| Compound | Space group | Theory | Largest local magnetic moment (spin contribution) [μB] |
|---|---|---|---|
| rhombohedral MnHgTe2 | R-3m, rhombohedral | HSEsol | 4.004 |